DFT results

Crystal & Space group & Case & Functional & Remark & Average volume per atom [Å³/atom] \\
\hline
N & P6_3/mmc & +4.5% uniaxial strain along [11-20] & HSE06+D3 & doubtful: two programs disagree under rev-vdW-DF2 & 22.0 \\
K2SiH6 & P-3m1 & - & DFT (r2SCAN) & - & 12.3 \\
InGa2P2As & I-4m2 & at 6 GPa & DFT-PBEsol & - & 21.1 \\
Sc2In2YN5 & R-3m & - & DFT (LDA) & - & 12.1 \\
YZrZn2 & Fm-3m & - & DFT-PBEsol & - & 19.7 \\
Sn3Ge2Si3 & P3m1 & - & hybrid DFT (HSE06) & - & 26.0 \\
Mn4ZnSSeTe3 & Cm & - & MACE-MPA-0 (machine-learned potential) & not the ground state & 28.7 \\
RbSnP & R3m & - & HSE12 & - & 31.3 \\
Ti4N3 & Cmmm & -1.5% uniaxial strain along [010] & MACE-MPA-0 (machine-learned potential) & - & 10.8 \\
SrMgSSe & R3m & - & DFT (r2SCAN) & - & 23.8 \\
VCu3Zn2 & P4/mmm & - & MACE-MPA-0 (machine-learned potential) & - & 12.8 \\
MgCd3S3Se & P3m1 & -2.4% biaxial strain in the (0001) plane & DFT (r2SCAN) & - & 24.9 \\
Mg2ScNbO6 & Fm-3m & - & DFT-PBEsol & - & 12.4 \\
Y4HfZrN6 & C2/m & - & DFT-PBEsol & - & 13.2 \\
YRh2B2C & Fmmm & - & OFR2 & - & 12.2 \\
Ga3AlN3As & Pm & - & DFT (r2SCAN) & - & 13.5 \\